When an O-vacancy defect with H and F added, near the a-SiO2/a-InGaZnO4 heterointerface (6.4 Å into the amorphous InGaZnO4 from interface 1) is calculated with DFT (r2SCAN) (remark: one site in one model; shallow levels aren't counted), the most stable charge state over the full EF range of the a-InGaZnO4 bandgap is 2 e.